Compound & Symmetry & Case & Method & Calculated electronic band gap [eV] & expt. \\
\hline
SrPtAuSn$_2$ & - & slab cut parallel to the (100) plane, around 9 Å in thickness, indices relative to the ordered structure's axes, outermost Sn exchanged for Ge & HSE & 0.0 & - \\
BaBi$_2$O$_4$ & C2/m & 2D form, 1 layer thick & HISS+SOC & 4.6 & - \\
SrRbCl₃ & Pnma & (001) slab, 7.6 Å thick film & HISS & 6.4 & - \\
Np & Pnma & (001) surface, 5.9 Å film & r²SCAN & 0.0 & bulk Np (Pnma): band gap 0 eV (a metal, no gap) \\
Pd$_3$V$_2$S$_8$ & P$\bar{3}$m1 & 2D form, 1 layer thick & HSE06+D3 & 2.8 & - \\
SrCo$_4$Ge$_6$ & I$\bar{4}$2m & (0 0 1) slab, slab thickness = 8.5 Å & HSE & 0.2 & - \\
IrBiP & P2$_1$/c & - & HSE & 0.4 & - \\
LiTbSe$_2$ & R$\bar{3}$m & (11$\bar{2}$0) slab, slab thickness = 4.0 Å & HISS & 3.8 & - \\
β-CsBiS$_2$ & - & (0 0 1) slab, slab thickness = 10.8 Å & GGA-PBEsol & 1.7 & bulk CsBiS2 (β, CsSbS2 type, P21/c): band gap 1.43 eV \\
CuGe$_2$As$_3$ & Imm2 & (1 0 0) slab, slab thickness = 5.9 Å & r²SCAN & 0.0 & - \\
Hf4AlP & I422 & (100) surface, 13.1 Å film & DFT-LDA & 0.0 & - \\
ordered Mg$_{0.5}$Zn$_{0.5}$S$_{0.75}$Te$_{0.25}$ & Cm & - & HSE & 2.2 & - \\